BaTaS3 in Pm-3m, No. 221 was studied in r²SCAN, where its 5p-projected electron count per Ba site in the occupied bands equals 6.0, its EF-referenced center of mass of the occupied Ba 5p partial DOS equals -13.97 eV, its 5d-projected electron count per Ta site in the occupied bands equals 3.9, its 3p-projected electron count per S site in the occupied bands equals 4.9 and its EF-referenced center of mass of the occupied S 3p partial DOS equals -4.06 eV.
MgZnS2 in P3m1 was studied in r²SCAN, where its 3d-projected electron count per Zn site in the occupied bands equals 10, its occupied Zn 3d band center relative to the valence band maximum equals -5.68 eV, its 3p-projected electron count per S site in the occupied bands equals 5.4 and its occupied S 3p band center relative to the valence band maximum equals -1.90 eV.
CsTl2PBr6 in R3m, No. 160 was studied in r²SCAN+rVV10, where its 5p-projected electron count per Cs site in the occupied bands equals 6.0, its occupied Cs 5p band center relative to the valence band maximum equals -7.51 eV, its 6s-projected electron count per Tl site in the occupied bands equals 1.9, its occupied Tl 6s band center relative to the valence band maximum equals -4.01 eV, its 6p-projected electron count per Tl site in the occupied bands equals 0.9 and its 3p-projected electron count per P site in the occupied bands equals 2.5.
W2Mn5SiB2 in P4/mbm, No. 127 was studied in r²SCAN, where its 5d-projected electron count per W site in the occupied bands equals 4.9, its EF-referenced center of mass of the occupied W 5d partial DOS equals -3.39 eV, its 3d-projected electron count per Mn site in the occupied bands equals 6.0, its EF-referenced center of mass of the occupied Mn 3d partial DOS equals -2.38 eV, its 3p-projected electron count per Si site in the occupied bands equals 2.9 and its EF-referenced center of mass of the occupied Si 3p partial DOS equals -4.65 eV.
Within r²SCAN, NaTl2GaF6 in Fm-3m, No. 225 is found to have a 4p-projected electron count per Ga site in the occupied bands of 0.6, an occupied Ga 4p band center relative to the valence band maximum of -4.18 eV, a 2p-projected electron count per F site in the occupied bands of 5.6 and an occupied F 2p band center relative to the valence band maximum of -2.64 eV.
Within r²SCAN+U, Na3LiNiSeO6 in C2, No. 5 is found to have a 3d-projected electron count per Ni site in the occupied bands of 8.2, an occupied Ni 3d band center relative to the valence band maximum of -2.53 eV, a 4p-projected electron count per Se site in the occupied bands of 1.5, an occupied Se 4p band center relative to the valence band maximum of -6.42 eV, a 2p-projected electron count per O site in the occupied bands of 5.1 and an occupied O 2p band center relative to the valence band maximum of -2.71 eV.
Within r²SCAN, NiRhPdAl in F-43m, No. 216 is found to have a 3p-projected electron count per Al site in the occupied bands of 2.2 and an EF-referenced center of mass of the occupied Al 3p partial DOS of -3.98 eV.
C5H17N2NaO11P2 in P-1, No. 2 was studied in r²SCAN+rVV10, where its 2p-projected electron count per N site in the occupied bands equals 3.6, its occupied N 2p band center relative to the valence band maximum equals -6.24 eV, its 1s-projected electron count per H site in the occupied bands equals 0.5 and its occupied H 1s band center relative to the valence band maximum equals -6.73 eV.
La8CoRuPd2 in P2/m, No. 10 was studied in r²SCAN, where its 4d-projected electron count per Ru site in the occupied bands equals 7.4, its EF-referenced center of mass of the occupied Ru 4d partial DOS equals -2.33 eV, its 4d-projected electron count per Pd site in the occupied bands equals 9.2 and its EF-referenced center of mass of the occupied Pd 4d partial DOS equals -3.83 eV.
Within r²SCAN, La2TlGe2 in P4/mbm, No. 127 is found to have a 5d-projected electron count per La site in the occupied bands of 2.1, an EF-referenced center of mass of the occupied La 5d partial DOS of -2.18 eV, a 4f-projected electron count per La site in the occupied bands of 0.2, an EF-referenced center of mass of the occupied La 4f partial DOS of -1.49 eV, a 6s-projected electron count per Tl site in the occupied bands of 1.5 and an EF-referenced center of mass of the occupied Tl 6s partial DOS of -6.28 eV.
Ba2MgAgZn2 in Ibam, No. 72 was studied in r²SCAN, where its 5p-projected electron count per Ba site in the occupied bands equals 6.0, its EF-referenced center of mass of the occupied Ba 5p partial DOS equals -14.26 eV, its 4d-projected electron count per Ag site in the occupied bands equals 9.9, its EF-referenced center of mass of the occupied Ag 4d partial DOS equals -4.94 eV, its 3d-projected electron count per Zn site in the occupied bands equals 10 and its EF-referenced center of mass of the occupied Zn 3d partial DOS equals -7.27 eV.
Within r²SCAN+rVV10, LiIn3Cl6 in Fm-3m, No. 225 is found to have a 5s-projected electron count per In site in the occupied bands of 1.6, an occupied In 5s band center relative to the valence band maximum of -2.13 eV, a 5p-projected electron count per In site in the occupied bands of 0.9, a 3p-projected electron count per Cl site in the occupied bands of 5.5 and an occupied Cl 3p band center relative to the valence band maximum of -2.07 eV.
Ca3Ni4In7 in C2/m, No. 12 was studied in r²SCAN, where its 3d-projected electron count per Ni site in the occupied bands equals 9.0, its EF-referenced center of mass of the occupied Ni 3d partial DOS equals -1.46 eV, its 5s-projected electron count per In site in the occupied bands equals 1.2, its EF-referenced center of mass of the occupied In 5s partial DOS equals -5.71 eV, its 5p-projected electron count per In site in the occupied bands equals 2.4 and its EF-referenced center of mass of the occupied In 5p partial DOS equals -2.86 eV.
Within r²SCAN, YPd14Sn in P4/mmm, No. 123 is found to have a 5p-projected electron count per Sn site in the occupied bands of 2.5 and an EF-referenced center of mass of the occupied Sn 5p partial DOS of -4.17 eV.
Within r²SCAN+rVV10, C14H14Br2N6O in P-1 is found to have a 2p-projected electron count per C site in the occupied bands of 2.7, an occupied C 2p band center relative to the valence band maximum of -5.11 eV, a 1s-projected electron count per H site in the occupied bands of 0.6, an occupied H 1s band center relative to the valence band maximum of -5.77 eV, a 2p-projected electron count per O site in the occupied bands of 5.0 and an occupied O 2p band center relative to the valence band maximum of -3.70 eV.
Within r²SCAN, Au2AgGe in Fm-3m, No. 225 is found to have a 5d-projected electron count per Au site in the occupied bands of 9.7, an EF-referenced center of mass of the occupied Au 5d partial DOS of -4.66 eV, a 4d-projected electron count per Ag site in the occupied bands of 9.8, an EF-referenced center of mass of the occupied Ag 4d partial DOS of -4.82 eV, a 4s-projected electron count per Ge site in the occupied bands of 1.8 and an EF-referenced center of mass of the occupied Ge 4s partial DOS of -8.00 eV.